Q: What does r2SCAN meta-GGA give for V₂CuS₄ (vanadium copper sulfide) (Imm2, No. 44) (5 GPa)?
A: The longest distance from S to its first shell of neighbours is 2.348 Å and the change in volume is -6.159 %.